DFT results

[hybrid DFT (HSE06)] indium gallium zinc oxide (P2/m, no. 10), N replacing O, cation-ordered supercell, global-minimum configuration found per charge state (remark: the supercell may bias an open shell's anisotropy; not checked against measurements): slope of the formation energy with tensile biaxial strain in the (001) plane (charge 0) = 6 meV/%, slope of the formation energy with tensile strain under uniaxial stress along [100] (charge 0) = 6 meV/%
[hybrid DFT (HSE06)] α-aluminum(III) oxide, O monovacancy complexed with Mg replacing Al, ground-state structure at each charge state q (remark: the supercell may bias an open shell's anisotropy; not checked against measurements): slope of the formation energy with tensile biaxial strain in the (001) plane (charge 0) = -97 meV/%, slope of the formation energy with tensile strain under uniaxial stress along [100] (charge 0, minimum over orientations) = -55 meV/%, slope of the formation energy with tensile strain under uniaxial stress along [100] (charge 0, maximum over orientations) = -10 meV/%
[hybrid DFT (HSE06)] monoclinic HfO2 (P21/c), Ti on Hf's site next to interstitial F, in its lowest form at each charge (remark: the pair may not be bound; the supercell may bias an open shell's anisotropy; not checked against measurements): slope of the formation energy with tensile biaxial strain in the (001) plane (charge -3, Fermi level at the valence band top) = -120 meV/%, slope of the formation energy with tensile strain under uniaxial stress along [100] (charge -3, Fermi level at the valence band top) = -108 meV/%